First-principles data

## thallium indium sulfide [R-3m, rhombohedral]
DFT (r2SCAN) results
net magnetization: 0.0 μB per atom

## LiTaTeO6 [P-421m, tetragonal]
DFT (r2SCAN) results
net magnetization: 0.0 μB per atom

## Na2MnAs [P4/nmm, tetragonal]
DFT (r2SCAN) results
net magnetization: 0.0 μB per atom

## NaRa2IO6 [P63/mmc, hexagonal]
DFT (r2SCAN) results
net magnetization: 0.0 μB per atom

## Zr2SnSb3 [P21/m, monoclinic]
DFT (r2SCAN) results
net magnetization: 0.0 μB per atom

## Na2Li2B2O5 [Cmcm, orthorhombic]
DFT (r2SCAN) results
net magnetization: 0.0 μB per atom

## EuMgS2 [R-3m, rhombohedral]
DFT-PBE results
net magnetization: 1.8 μB per atom

## Li4InSbO6 [C2, monoclinic]
DFT (r2SCAN) results
net magnetization: 0.0 μB per atom